First-principles data

Calculations on hydrogen interstitial (H_i) in a-In-Sn-Zn-O with In:Sn:Zn = 4:1:1 (averaged across sites) with HSE06 (relaxed in HSE06) (remark: a learned potential made the glass; not checked against measurements; leaves out levels buried in the valence band, so may be too shallow; some of its traps are shallow in r2SCAN, and may ionise in a larger cell) yield an εKS − ε_CBM for the occupied defect state, charge -1, hydroxyl with two trapped electrons beside it of -0.72 eV. With HISS, we obtain for an O vacancy with one H inside, in amorphous InScO (cation ratio In:Sc = 5:1) (averaged across sites) (remark: a learned potential made the glass; not checked against measurements; leaves out levels buried in the valence band, so may be too shallow; some of its traps are shallow in r2SCAN, and may ionise in a larger cell) an occupied Kohn–Sham defect level relative to the CBM, q = -1 of -1.45 eV.